Task: estimate the HSE06 hybrid DFT result for hexagonal SrPdTl intermetallic [P-62m, #189].
Answer: formation energy -0.64 eV per atom